| formula | symmetry | method | remark | E_form [eV atom⁻¹] |
|---|---|---|---|---|
| Cd3Mg2STe4 | Imm2, orthorhombic | PBEsol+D3(BJ) | doubtful: it includes the strain energy of another functional's geometry | -0.52 |
| Ba4Y4SbAs3 | Amm2 | MACE-MPA-0 (machine-learned potential) | - | -0.88 |